DFT results

According to r²SCAN molecular dynamics, one impact of a neutral 50 eV Ar atom on F-terminated Si(100)-(2×1) (one F per dimer atom) (incident 75° off normal, on a line 1.24 Å from F 1.5 Å above the top and 0.74 Å from F 1.5 Å above the top, slab at 0 K, depth measured down from the highest host atom, negative above it) (remark: one trajectory, not a mean) has a gain in potential energy (at 0.8 fs) of -0.02 eV, a gain in potential energy (at 5 fs) of 0.03 eV, a gain in potential energy (at 9.2 fs) of 0.21 eV, a gain in potential energy (at 13.4 fs) of 0.45 eV, a gain in potential energy (at 17.6 fs) of 0.42 eV and a gain in potential energy (at 21.8 fs) of 0.21 eV. According to r²SCAN molecular dynamics, one impact of a neutral 50 eV Ar atom on slab of Si0.5Ge0.5(100)-(2×1) with one Cl at each end of every surface dimer (normal-incidence trajectory aimed 0.1 Å off the highest atom (Cl), 0.10 Å from Cl at height 2.0 Å above the top and 0.75 Å from top-level Ge, slab at 0 K, depths from the highest host atom, positive downward) (remark: one trajectory, not a mean) has a gain in potential energy (at 46.7 fs) of 5.36 eV, a gain in potential energy (at 71 fs) of 18.42 eV, a gain in potential energy (at 94.2 fs) of 18.43 eV, a gain in potential energy (at 117.7 fs) of 28.58 eV, a gain in potential energy (at 141 fs) of 30.14 eV and a gain in potential energy (at 183 fs) of 33.64 eV. According to r²SCAN molecular dynamics, one impact of a neutral 50 eV Ar atom on rearranged form of amorphous Si3N4 with F and NH (incident at 30° from the normal, on a line that passes 0.63 Å from N 1.0 Å below the top and 1.27 Å from H 0.8 Å below the top, slab at 0 K, depths below the host's highest atom, negative above it) (remark: one trajectory, not a mean; a learned potential made the glass) has a gain in potential energy (at 24.2 fs) of 13.98 eV, a gain in potential energy (at 28 fs) of 11.27 eV, a gain in potential energy (at 51.1 fs) of 23.77 eV, a gain in potential energy (at 89.9 fs) of 29.25 eV, a gain in potential energy (at 110.1 fs) of 28.39 eV and a gain in potential energy (at 146.5 fs) of 25.73 eV. According to r²SCAN molecular dynamics, the recoil ejection of Mo from the surface of molybdenum (100) (clean starting surface, added sulfur coverage 1.3 nm⁻²) (single MD trajectory, 7.485 eV outward normal recoil of Mo (9 Mo-Mo, 1 Mo-S surface bonds, depth 1.42 Å below the top atom), cell area 0.79 nm², 0 K) has a gain in potential energy (at 14.84 fs) of 1.25 eV, a gain in potential energy (at 28.18 fs) of 2.32 eV, a gain in potential energy (at 46.5 fs) of 3.41 eV, a gain in potential energy (at 67.99 fs) of 4.63 eV, a gain in potential energy (at 93.04 fs) of 5.48 eV and a gain in potential energy (at 122.77 fs) of 5.85 eV.